DFT results

- TaNbW2C4 [P2/m], +0.5% biaxial strain in the (100) plane: DFT-PBE density of states N(E) averaged over approximately E_F ± 0.2 eV 0.418 states/eV per atom, strain energy 0.914 meV per atom, average in-plane stress (tensile positive) 2.801 GPa
- ZrSnSe₄, nanosheet, under an in-plane biaxial strain of -1.6%: DFT-PBEsol density of states N(E) averaged over approximately E_F ± 0.2 eV 0.199 states/eV per atom, strain energy 5.106 meV per atom, avg. in-plane σ_2D (tension > 0) -1.240 N/m
- PbCdSTe [P4/mmm], at p = 0.5 GPa: revPBE density of states N(E) averaged over approximately E_F ± 0.2 eV 0.139 states/eV per atom
- Ru₆Ge₂Si [P6̄], -0.5% biaxial strain parallel to (0001): DFT-PBEsol density of states N(E) averaged over approximately E_F ± 0.2 eV 0.799 states/eV per atom, strain energy 0.955 meV per atom, average in-plane stress (tensile positive) -2.122 GPa
- WHfSe4 [P-6m2]: DFT-r2SCAN density of states N(E) averaged over approximately E_F ± 0.2 eV 0.131 states/eV per atom
- SnGe₂TeS₂Se₃, nanosheet: DFT-PBE density of states N(E) averaged over approximately E_F ± 0.2 eV 0.272 states/eV per atom
- Ni₂V₂N [P4/mmm]: DFT-PBEsol density of states N(E) averaged over approximately E_F ± 0.2 eV 1.090 states/eV per atom
- NbSSe, nanosheet, under an in-plane biaxial strain of +0.5%: DFT-r2SCAN density of states N(E) averaged over approximately E_F ± 0.2 eV 0.935 states/eV per atom
- CoNiSi₄ [R3̄m], +1% biaxial strain parallel to (0001): LDA (VWN) density of states N(E) averaged over approximately E_F ± 0.2 eV 0.188 states/eV per atom
- Sc4Te3 [R-3m]: PBE+D3(BJ) density of states N(E) averaged over approximately E_F ± 0.2 eV 0.766 states/eV per atom
- CrFeCuIn [P4mm], at p = 8 GPa: DFT-PBE (remark: not the ground state) density of states N(E) averaged over approximately E_F ± 0.2 eV 0.890 states/eV per atom, mean magnitude of the group velocity on the Fermi surface 1.954 10⁵ m/s, DOS spin polarization near E_F -3.33 %, largest single-site spin moment (m_max) 2.355 Bohr magnetons
- NbN [Fm3̄m]: DFT (LDA) (remark: doubtful) density of states N(E) averaged over approximately E_F ± 0.2 eV 0.453 states/eV per atom